- orthorhombic GaAlN2 (Pmc2_1), Fe_Ga: r²SCAN with HSE06 band edges zero phonon line (hole capture at charge -1) 3.48 eV, relaxation energy (hole capture at charge -1) 0.52 eV, mean phonon energy (hole capture at charge -1) 81 meV, lower bound on the Huang Rhys factor (hole capture at charge -1) 6.4, classical barrier to nonradiative capture (hole capture at charge -1) 4.22 eV, emission peak if radiative (hole capture at charge -1) 2.96 eV